Simulation summary

Within PBEsol ΔSCF on r2SCAN+rVV10 geometries, an N atom (in C4H12NO3Si; bonded to 2 C and Si; accepting an H bond from O) of the adsorbed product of the step O-SiH2(NEt2)* + O3 → O-SiH(NEt2)(OOOH)* (earlier: SiH2(NEt2)2 binds at O-H and loses NEt2 as HNEt2) on α-cristobalite SiO2(101) slab with single (Q3) silanols at a coverage of 4.9 nm⁻² (coverage = 0.61/nm2) (remark: not checked against measurements; the product may have lower forms) is found to have a N 1s core-level shift (CLS) vs. N bonded to 2 C and Si in gas-phase BDEAS of 0.80 eV.

Within PBEsol ΔSCF on r2SCAN geometries, the F-In pair (F_N–In_Ga) in alpha-GaN (charge 0, atom: N with 3 Ga at 1.90 to 1.92 Å and 1 In at 2.18 Å, 2.2 Å from the defect) (remark: such values missed their lab check) is found to have a binding-energy shift of the N 1s photoemission peak from its position in the defect-free material of -0.53 eV.

Within PBEsol ΔSCF on r2SCAN+rVV10 geometries, an N atom (in H3N2; bonded to H and N, and to 3 Ti of the surface) of the adsorbed product of the step N2H4 → NHNH2* + H* (N2H4 dissociates at a bond to H) on bare Ti(0001) (coverage 0.84 per nm²) (remark: not checked against measurements; the product may have lower forms) is found to have an E_B(N 1s) + Φ(adsorbate-free surface) − E_B(N 1s, N bonded to 2 H and N in N2H4 gas) of -2.21 eV.

Within r2SCAN ΔSCF on r2SCAN+rVV10 geometries, an N atom (in C6H16HfN2; bonded to 2 C and Hf; one of 2 alike) of the adsorbed product of the step O-H* + O-Hf(NEtMe)3* → (O)2Hf(NEtMe)2* + HNEtMe (earlier: Hf(NEtMe)4 binds at O-H and loses NEtMe as HNEtMe) on amorphous HfO2 with a surface OH density of 6.7 nm⁻² (coverage = 0.84/nm2) (remark: not checked against measurements; one small patch, and a learned potential made the glass; the product may have lower forms) is found to have a XPS chemical shift of N 1s referenced to N bonded to 2 C and one Hf in TEMAHf vapor of -0.94 eV, a nitrogen 1s chemical shift (initial-state part only) vs. N bonded to 2 C and Hf in gas-phase tetrakis(ethylmethylamino)hafnium of -0.20 eV and a screening part of the N 1s CLS (ref. N bonded to 2 C and Hf in TEMAH gas) of -0.74 eV.

An N atom (bonded to 5 Ti at 2.05 to 2.16 Å and 1 La at 2.42 Å; bonded to the added La; 1.1 Å into the electrode from the electrode's outer plane that the polarization points towards) at La on Ti's site (0.3 Å outside the electrode's outer plane that the polarization points towards) in a stack of orthorhombic Hf0.5Zr0.5O2 between TiN(111) electrodes with 5.6 more O per nm² was studied in PBEsol ΔSCF on r2SCAN geometries (remark: atoms' shifts narrowly missed their lab check; one small model of the interface; the oxide has a head-to-head domain wall), where its N 1s core-level shift relative to the same atom in the defect-free structure equals -0.51 eV, its initial-state component of the N 1s CLS vs. the same atom in the defect-free cell equals -0.42 eV and its final-state relaxation contribution to the N 1s BE shift vs. the same atom with no defect equals -0.09 eV.

Within PBEsol ΔSCF on HSE06 geometries, an N atom (bonded to 4 Ga at 1.94 to 2.08 Å; 3.1 Å from the defect's centre; 6.0 Å into the GaN from the interface at the N face (000-1) of GaN) at an N vacancy (charge -1; 6.0 Å into the GaN from the interface at the N face (000-1) of GaN) in a stack of Si3N4/GaN stack with interfaces on the polar GaN faces (remark: atoms' shifts narrowly missed their lab check; one small model of the interface) is found to have a N 1s core-level shift relative to the same atom in the defect-free structure of -0.43 eV, an initial-state component of the N 1s CLS vs. the same atom in the defect-free cell of -0.25 eV and a final-state relaxation contribution to the N 1s BE shift vs. the same atom with no defect of -0.18 eV.

An N atom (bonded to 2 C and Si) of intact adsorbed SiH(NMe2)3 on pristine β-Si3N4(0001) (coverage = 0.67/nm2) was studied in r2SCAN ΔSCF on r2SCAN+rVV10 geometries (remark: not checked against measurements; the surface is metastable, as it has a lower form; at best metastable, as a reacted form is lower), where its N 1s core-level shift relative to N bonded to 2 C and Si in gas-phase SiH(NMe2)3 equals 1.04 eV, its initial-state N 1s CLS (ref.: N bonded to 2 C and Si in gas-phase TDMAS, SiH(NMe2)3) equals 2.01 eV and its core-hole screening contribution to the nitrogen 1s shift relative to N bonded to 2 C and Si in gaseous SiH(NMe2)3 equals -0.97 eV.

Within HSE06 ΔSCF, an N atom (bonded to 3 Si at 1.72 to 1.84 Å; 5.0 Å from the defect's centre; 2.9 Å into the amorphous Si3N4 from the other interface) at an N vacancy (charge +1; 4.2 Å into the amorphous Si3N4 from the interface) in a stack of Si3N4/Si(111) interface (remark: atoms' shifts narrowly missed their lab check; one small model of the interface; atoms move off their sites) is found to have a N 1s core-level shift relative to the same atom in the defect-free structure of 3.71 eV.

Within PBEsol ΔSCF on r2SCAN+rVV10 geometries, an N atom (in C12H29N3Ta; bonded to C and Ta) of the adsorbed product of the step O-H* + Ta(NtBu)(NEt2)3 → O-Ta(NtBu)(NEt2)2* + HNEt2 on amorphous InGaZnO4 with a surface OH density of 6.9 nm⁻² (coverage = 0.86/nm2) (remark: not checked against measurements; one small patch, and a learned potential made the glass; the surface is metastable, as it has a lower form; the product may have lower forms) is found to have a core-level N 1s binding-energy shift (relative to N bonded to C and Ta in gaseous Ta(NtBu)(NEt2)3) of -0.56 eV.

The C-H pair (C_N–H_i) in h-BN (P63/mmc) (at the measured lattice, charge 0, atom: N with 3 B at 1.44 to 1.45 Å, 2.5 Å from the defect) was studied in PBEsol ΔSCF on r2SCAN geometries (remark: such values missed their lab check), where its binding-energy shift of the N 1s photoemission peak from its position in the defect-free material equals -0.12 eV.

Within r2SCAN ΔSCF on r2SCAN+rVV10 geometries, an N atom (in C10H24N3W; bonded to 2 C and W) of reacted W(NtBu)2(NMe2)2 (split into C10H24N3W (on Mo) and C2H6N (on Mo)) on Mo(110) (clean surface) (coverage = 0.65/nm2) (remark: not checked against measurements; other products may be lower) is found to have a core-level N 1s binding-energy shift (relative to N bonded to 2 C and W in gaseous W(NtBu)2(NMe2)2, after adding the adsorbate-free surface's work function) of -0.21 eV, an initial-state part of the N 1s shift (relative to N bonded to 2 C and W in gaseous W(NtBu)2(NMe2)2, after adding the adsorbate-free surface's work function) of 1.76 eV and a final-state (screening) part of the N 1s shift (relative to N bonded to 2 C and W in gaseous W(NtBu)2(NMe2)2, after adding the adsorbate-free surface's work function) of -1.97 eV.

An N atom (bonded to 2 C and Hf, and to Al of the surface; one of 2 alike) of intact adsorbed Hf(NMe2)4 on AlN(0001) with 75% F coverage relative to the top-layer Al sites (coverage = 1.00/nm2) was studied in r2SCAN ΔSCF on r2SCAN+rVV10 geometries (remark: not checked against measurements; the slab has an unscreened polarization field; partly dissociated, with a bond stretched by over 18%; a bond of the surface opens), where its N 1s binding energy shift relative to N bonded to 2 C and one Hf in gas-phase TDMAH equals 1.64 eV, its initial-state N 1s CLS vs N bonded to 2 C and Hf in Hf(NMe2)4(g) equals 2.72 eV and its ΔBE_final-state(N 1s) vs. N bonded to 2 C and Hf in Hf(NMe2)4(g) equals -1.08 eV.

Within r2SCAN ΔSCF on r2SCAN+rVV10 geometries, an N atom (in C6H18N3Sn; bonded to 2 C and Sn, and to Ge of the surface; one of 2 alike) of the adsorbed product of the step Sn(NMe2)4 → Sn(NMe2)3* + NMe2* on bare Ge(100) in the p(2×2) buckled-dimer reconstruction (coverage = 0.78/nm2) (remark: not checked against measurements; the product may have lower forms) is found to have a N 1s core-level shift relative to N bonded to 2 C and Sn in gas-phase Sn(NMe2)4 of 0.65 eV, an initial-state term of the nitrogen 1s core-level shift (CLS), taking nitrogen bonded to 2 C and Sn in an isolated Sn[N(CH₃)₂]₄ molecule as zero of 2.89 eV and a final-state contribution to the N 1s core-level shift vs. N bonded to 2 C and Sn in gas-phase Sn(NMe2)4 of -2.24 eV.

Within r2SCAN ΔSCF on r2SCAN+rVV10 geometries, an N atom (bonded to 2 N, and to Zr of the surface) of intact adsorbed benzotriazole on clean monoclinic ZrO2(-111) slab (coverage = 0.75/nm2) (remark: not checked against measurements; less sure, as electrons probably drifted into a level that the hole pulls down) is found to have a core-level N 1s binding-energy shift (relative to N bonded to 2 N in gaseous benzotriazole) of 0.70 eV and a final-state (screening) part of the N 1s shift (relative to N bonded to 2 N in gaseous benzotriazole) of -1.48 eV.

Within PBEsol ΔSCF on r2SCAN+rVV10 geometries, an N atom (in C8H25HfN4; bonded to 2 C and Hf, and to In of the surface) of reacted Hf(NMe2)4 (turned into C8H25HfN4 (with H from the slab, on In and O)) on hydroxylated bixbyite In2O3(111), with 3.4 bridging OH per nm² (coverage 0.56 per nm²) (remark: not checked against measurements; other products may be lower) is found to have a N 1s binding energy shift relative to N bonded to 2 C and one Hf in gas-phase TDMAH of -0.87 eV.

Within r2SCAN ΔSCF on HSE06 geometries, an N atom (bonded to 2 Si at 1.73 to 1.76 Å and 1 P at 1.76 Å; bonded to the added P; 1.9 Å into the amorphous Si3N4 from the interface) at a Si dangling bond (backed by three N) with P in place of the Si (charge 0; 2.1 Å into the amorphous Si3N4 from the interface) in a stack of SiO2 on Si3N4 (remark: atoms' shifts narrowly missed their lab check; one small model of the interface) is found to have a N 1s core-electron binding energy shift (ΔCEBE), zeroed at the interior average of the amorphous Si3N4 film without the defect of 0.45 eV.